GaCoBaN2 in P21/c by r²SCAN => calculated least direct gap 0.32 eV